DFT results

1. SnGe8Pb3 in #25, at 1.5 GPa: r2SCAN meta-GGA cell volume per atom 27.4 Å³/atom